Calculated properties

| compound | space group | theory | volume [Å³/atom] |
|---|---|---|---|
| TiNi2Pd3 | Cmmm | r2SCAN | 13.4 |
| BaAu6Si | R-3m | r2SCAN | 22.2 |
| Ni20Ga3B6 | Fm-3m | r2SCAN | 9.7 |
| SBN50 | P4/mmm | r2SCAN | 14.0 |
| Rb2LiGdCl6 | Fm-3m | r2SCAN+rVV10 | 27.3 |
| RbKPuBr6 | Cc | r2SCAN+U | 36.3 |
| LaYMg2 | Fm-3m | r2SCAN | 29.6 |
| C22H16CoN14S2 | P-1 | r2SCAN+rVV10 | 10.3 |
| Mn3O5F | P2/m | r2SCAN+U | 9.8 |
| tetrafluorophosphorane | P2_1/c | r2SCAN+rVV10 | 11.8 |
| Li4UTi3S8 | R-3m | r2SCAN | 17.5 |
| WMo2Al8 | C2/m | r2SCAN | 14.9 |
| CaYSn6 | P4/mmm | r2SCAN | 26.2 |
| RbBaYCl6 | P-31c | r2SCAN+rVV10 | 34.7 |
| Sr2MnInSe5 | Cmc2_1 | r2SCAN+rVV10 | 26.5 |
| Ca5Al2 | Ibam | r2SCAN | 32.0 |